gas-phase reaction Ge(acnac)2 → Ge(acnac) + acnac, acnac: 4-methylamino-3-penten-2-onato by PBE0-D3(BJ) → d_reactant(Ge-N), leaving ligand 2.217 Å, d_reactant(Ge-O), leaving ligand 1.931 Å, total Mayer-Wiberg bond order to the leaving ligand 0.98, net Bader charge on the leaving group in the reactant -0.66 e, electronic dissociation energy to unrelaxed fragments 383 kJ/mol
gas-phase reaction Ge(NEtMe)4 → Ge(NEtMe)3 + NEtMe by PBE0-D3(BJ) → d_reactant(Ge-N), leaving ligand 1.824 Å, total Mayer-Wiberg bond order to the leaving ligand 0.83, relaxed force constant of the cleaved bond, before cleavage 338 N/m, net Bader charge on the leaving group in the reactant -0.55 e, electronic dissociation energy to unrelaxed fragments 330 kJ/mol
gas-phase reaction GeCl3(hmds) → GeCl3 + hmds, hmds: bis(trimethylsilyl)amido by PBE0-D3(BJ) → d_reactant(Ge-N), leaving ligand 1.794 Å, total Mayer-Wiberg bond order to the leaving ligand 0.93, relaxed force constant of the cleaved bond, before cleavage 376 N/m, net Bader charge on the leaving group in the reactant -0.43 e, electronic dissociation energy to unrelaxed fragments 387 kJ/mol
the gas-phase reaction Ge(NiPr2)4 → Ge(NiPr2)3 + NiPr2 by PBE0-D3(BJ) → d_reactant(Ge-N), leaving ligand 1.858 Å, total Mayer-Wiberg bond order to the leaving ligand 0.82, relaxed force constant of the cleaved bond, before cleavage 298 N/m, net Bader charge on the leaving group in the reactant -0.56 e, electronic dissociation energy to unrelaxed fragments 322 kJ/mol
gas-phase reaction Ge(NEtMe)2 → Ge(NEtMe) + NEtMe by PBE0-D3(BJ) → d_reactant(Ge-N), leaving ligand 1.842 Å, total Mayer-Wiberg bond order to the leaving ligand 1.06, relaxed force constant of the cleaved bond, before cleavage 324 N/m, net Bader charge on the leaving group in the reactant -0.53 e, electronic dissociation energy to unrelaxed fragments 298 kJ/mol
the gas-phase reaction GeCl3(NC4H8) → GeCl3 + NC4H8, NC4H8: pyrrolidino by PBE0-D3(BJ) → d_reactant(Ge-N), leaving ligand 1.794 Å, total Mayer-Wiberg bond order to the leaving ligand 0.89, relaxed force constant of the cleaved bond, before cleavage 351 N/m, net Bader charge on the leaving group in the reactant -0.43 e, electronic dissociation energy to unrelaxed fragments 313 kJ/mol